Task: estimate the r2SCAN on a learned potential's paths result for Nb migration by the vacancy mechanism in A15 Nb3Ge (space group Pm-3n) (path: the easiest that leads in all three directions).
Answer: energy barrier for 3D migration 1.30 eV

Task: estimate the r²SCAN result for migration of the Hf_{Ti}–V_{Ti} pair in anatase titanium dioxide (space group I41/amd, #141) (q=-4) (remark: The r2SCAN search in 216 sites also met a path whose top is at only about 2.3 eV).
Answer: migration barrier within the (1 0 -1) plane 2.70 eV, highest solute-jump saddle-point energy Esp 2.70 eV and three-dimensional diffusion barrier (upper limit) 2.75 eV

Task: estimate the r²SCAN result for a Ta6Zn7(10-11) slab (space group R-3m, #166) (terminated by Ta over 2 Zn).
Answer: E_vac − EF 4.29 eV

Task: estimate the r2SCAN+rVV10 with HSE06 band edges result for a Sm dopant on an Ag site in CsAgO (space group I4/mmm, #139) (remark: further charges may be stable; 4f levels left out).
Answer: trap level Et − Ev (2+/+) 1.33 eV, trap depth Ec − Et (2+/+) 1.42 eV, trap level Et − Ev (+/0) 2.21 eV and trap depth Ec − Et (+/0) 0.53 eV

Task: estimate the r²SCAN result for S_{O}–Na_{i} in α-quartz silica (space group P3221, #154) (remark: the host may rearrange around Na_i(-1)).
Answer: association energy (energy cost of separating the pair) for (S_{O}–Na_{i})^- formed from S_{O}^0 + Na_{i}^- 1.11 eV

In the lab, CdS (P63mc) shows an electron affinity of 4.5 eV (approximate value).
Task: estimate the HSE06 result for the (01-12) surface of cadmium sulfide (CdS) (space group R3m, #160) (terminated by a half-occupied layer of Cd over S, from the bulk band edges).
Answer: E_vac − E_CBM 4.71 eV

Q: What does r²SCAN give for Mg_{Zn}–N_{O} in IGZO (InGaZnO4) (space group P2/m, #10) (an ordered alloy)?
A: The trap level Et − Ev (0/-) is 1.19 eV.

Q: What does r2SCAN+rVV10 with HSE06 band edges give for the point defect O_{Br} in copper(I) tetrabromoaluminate (CuAlBr4) (space group P-42c, #112)?
A: The trap level Et − Ev (+/0) is 0.37 eV, the trap depth Ec − Et (+/0) is 3.61 eV, the trap level Et − Ev (0/-) is 1.63 eV and the trap depth Ec − Et (0/-) is 2.36 eV.

Task: estimate the r2SCAN with HSE06 band edges result for Zn on Cu's site in Cu4CdZnSn2S8 (space group P-42m) (in the growth that favours it most).
Answer: energy of formation for net charge +1 with the electron chemical potential at the VBM -0.25 eV, energy of formation for net charge 0 with the electron chemical potential at the VBM 0.87 eV and energy of formation for net charge -1 with the electron chemical potential at the VBM 2.42 eV

Q: What does r²SCAN give for a Ba2Cu(BO3)2(001) slab (space group C2/m, #12) (terminated by Ba over 2 O, from the bulk band edges)?
A: The ionization potential is 3.80 eV.

Task: estimate the r²SCAN result for migration of the In_{C}–V_{C} pair in diamond-cubic carbon (space group Fd-3m, #227) (q=-2, unpaired electrons: 1) (remark: r2SCAN's barrier changed by -0.86 eV from the smaller supercell to the larger, so it may not be converged in the cell's size).
Answer: Em (3D) 10.06 eV and highest solute-jump saddle-point energy Esp 10.06 eV

Q: What does HSE06 give for the point defect N_{O} in ordered Hf0.5Zr0.5O2 (space group Cmmm, #65) (site 4g at 0.3 0 0)?
A: The photoluminescence linewidth at room temperature for recombination of a conduction-band electron with the defect in charge state 0 is 0.71 eV.

Task: estimate the r2SCAN+U result for a Sr3MnSi2O8(01-11) slab (space group P-3m1, #164) (terminated by a half-occupied layer of Sr over O, from the bulk band edges).
Answer: E_vac − E_CBM -0.84 eV

Q: What does r2SCAN with HSE06 band edges give for the point defect V_{Si} in Cu2MgSiSeS3 (space group Cm, #8) (remark: further charges may be stable)?
A: The number of unpaired electrons in the -4 charge state is 0.00.

Q: What does r2SCAN+rVV10 give for IrV3Te8 (space group C2/m, #12)?
A: The calculated electronic band gap of a single layer is 0.00 eV.

Task: estimate the HSE06 result for Si_{La}–Zr_{La} in hexagonal lanthanum oxide (remark: the host may rearrange around Si_La–Zr_La(0)).
Answer: metastable trap level Et − Ev (+/0) 4.11 eV, metastable trap depth Ec − Et (+/0) 1.19 eV, metastable trap level Et − Ev (0/-) 4.84 eV and metastable trap depth Ec − Et (0/-) 0.47 eV